DFT results

Formula	Case	Method	Remark	Solution energy (taking up monoclinic NbON and giving off monoclinic HfO2) [eV per Nb]
free-standing (101) slab of tetragonal (P42/nmc) HfO2 with 6 cation layers	indexed on a 3.6 × 3.6 × 5.2 Å cell, bare, doped with 1 Nb for Hf and 1 N for O per 45 Å² cell, dopants in the middle layers	one-shot HSE06 on r2SCAN+rVV10 orbitals and geometries	not checked against measurements; the doped film is only metastable	0.570